First-principles data

DFT (r2SCAN) run on Ba2TiZrO6 (P4/mmm, no. 123) (remark: doubtful) finished: directionally averaged hole effective mass (harmonic mean) = 1.353 m_0
MS2 run on InGa3P4 (R3m, no. 160), biaxial ε∥ = -3%, (0001) plane finished: directionally averaged hole effective mass (harmonic mean) = 0.309 m_0
DFT (r2SCAN) run on HfSnO4 (P21212) (remark: doubtful) finished: directionally averaged hole effective mass (harmonic mean) = 2.381 m_0
DFT (r2SCAN) run on Ge3SiO8 (C2/m, no. 12) finished: directionally averaged hole effective mass (harmonic mean) = 1.302 m_0
PBE+D3(BJ) run on BN (F-43m, no. 216) finished: directionally averaged hole effective mass (harmonic mean) = 0.523 m_0
DFT-PBEsol run on B3NP2 (Imm2, no. 44), biaxial ε∥ = +2%, (100) plane finished: directionally averaged hole effective mass (harmonic mean) = 0.287 m_0, E_strain = 12.88 meV atom⁻¹, half-trace of the in-plane stress tensor (compression negative) = 10.67 GPa
DFT-PBE run on orthorhombic ZnSiN2 (Pna21), +1% uniaxial strain along [100] finished: directionally averaged hole effective mass (harmonic mean) = 1.166 m_0, E_strain = 0.851 meV atom⁻¹, σ_uniaxial (tensile > 0) = 3.029 GPa
WC run on PbSrHfTiO6 (F-43m) (remark: doubtful) finished: directionally averaged hole effective mass (harmonic mean) = 1.422 m_0
DFT-PBEsol run on Ca2BVO6 (R3, no. 146) (remark: doubtful) finished: directionally averaged hole effective mass (harmonic mean) = 2.766 m_0
r2SCAN+D3(BJ) run on orthorhombic SiSe2, biaxial ε∥ = -1.5%, (100) plane finished: directionally averaged hole effective mass (harmonic mean) = 1.290 m_0, E_strain = 2.489 meV atom⁻¹, half-trace of the in-plane stress tensor (compression negative) = -0.934 GPa
DFT-PBE run on RbInS2 (I-42d) finished: directionally averaged hole effective mass (harmonic mean) = 0.804 m_0
LAK run on Mo2S3Se (P3m1), +3% biaxial strain in the (0001) plane finished: directionally averaged hole effective mass (harmonic mean) = 0.626 m_0
WC run on MgInAlO4 (R3m) finished: directionally averaged hole effective mass (harmonic mean) = 2.529 m_0
WC run on TaNbV2O10 (Pm, no. 6), biaxial ε∥ = +1%, (100) plane finished: directionally averaged hole effective mass (harmonic mean) = 4.000 m_0
DFT-PBE run on LiNbO2S (Cc, no. 9) (remark: doubtful) finished: directionally averaged hole effective mass (harmonic mean) = 1.067 m_0
DFT-PBE run on CdZn4SSe4 (Imm2, no. 44), +2.4% [001]/[100] shear strain finished: directionally averaged hole effective mass (harmonic mean) = 0.252 m_0